{"formula": "rhombohedral Lu2SiSe", "sg": "R-3m", "case": "constrained to the Sc2SiSe lattice", "xc": "DFT-PBEsol", "calculated bandgap energy [eV]": 0.00}
{"formula": "tetragonal Ta2Ge", "sg": "I4/mmm", "xc": "MS-B86bl", "calculated bandgap energy [eV]": 0.00, "experimental value": "Ta2Ge (phase not stated): band gap = 0 eV (a metal, no gap)"}
{"formula": "trigonal Zr2HfS2Se4", "sg": "P3m1", "xc": "DFT-HSE06", "calculated bandgap energy [eV]": 0.99}
{"formula": "brookite titanium dioxide", "sg": "Pbca", "case": "uniaxial strain ∥ [100]: +0.75%", "xc": "DFT-HSE06", "calculated bandgap energy [eV]": 3.78, "experimental value": "unstrained TiO2 (brookite, Pbca): band gap = 3.2 eV"}